{"compound": "HfZr2N3", "space_group": "I4/mmm, tetragonal", "method": "DFT-PBEsol", "remark": "doubtful: it includes the strain energy of another functional's geometry", "formation enthalpy [eV/atom]": -1.96}
{"compound": "TiFeCoPt", "space_group": "P4mm, tetragonal", "method": "DFT-PBE", "formation enthalpy [eV/atom]": -0.35}
{"compound": "WMoTiSi3", "space_group": "Amm2, orthorhombic", "method": "TPSS", "remark": "doubtful: it includes the strain energy of another functional's geometry", "formation enthalpy [eV/atom]": -0.35}
{"compound": "NbTiS4", "space_group": "Pmn2_1, orthorhombic", "method": "DFT (r2SCAN)", "formation enthalpy [eV/atom]": -1.24}
{"compound": "AuIn3As2Se2", "space_group": "P-4m2, tetragonal", "method": "DFT-PBEsol", "formation enthalpy [eV/atom]": -0.22}
{"compound": "IrMnO4", "space_group": "Cmmm, orthorhombic", "method": "DFT-PBEsol", "remark": "not the ground state", "formation enthalpy [eV/atom]": -1.30}
{"compound": "Zn2MgBr6", "space_group": "P-3m1, trigonal", "method": "PET-OMAD-S (machine-learned potential)", "formation enthalpy [eV/atom]": -0.91}
{"compound": "NiCoAl2", "space_group": "R3m, rhombohedral", "method": "DFT-PBE", "formation enthalpy [eV/atom]": -0.10}
{"compound": "Rb5NaSe3", "space_group": "P-62m, hexagonal", "method": "DFT (r2SCAN)", "remark": "doubtful: it includes the strain energy of another functional's geometry", "formation enthalpy [eV/atom]": -1.11}
{"compound": "PbTiO2S", "space_group": "Amm2", "method": "DFT-PBE", "formation enthalpy [eV/atom]": -1.77}
{"compound": "TaW", "space_group": "Cmmm, orthorhombic", "method": "DFT-PBE", "formation enthalpy [eV/atom]": -0.06}
{"compound": "NbAsF", "space_group": "Cmmm, orthorhombic", "method": "DFT-PBEsol", "formation enthalpy [eV/atom]": -1.11}
{"compound": "BaAg2O2", "space_group": "I4_1/amd, tetragonal", "method": "DFT (r2SCAN)", "formation enthalpy [eV/atom]": -1.28}
{"compound": "β-Mg3As2", "space_group": "P-3m1", "method": "DFT-PBE", "formation enthalpy [eV/atom]": -0.62, "experimental value": "Mg3As2 (phase not stated): formation enthalpy -88.8 kcal/mol (298 K)"}
{"compound": "jacutingaite (Pt2HgSe3)", "method": "DFT-PBE", "remark": "doubtful: it includes the strain energy of another functional's geometry", "formation enthalpy [eV/atom]": -0.36}
{"compound": "PtNi3Si4", "space_group": "R3, rhombohedral", "method": "DFT-PBEsol", "formation enthalpy [eV/atom]": -0.44}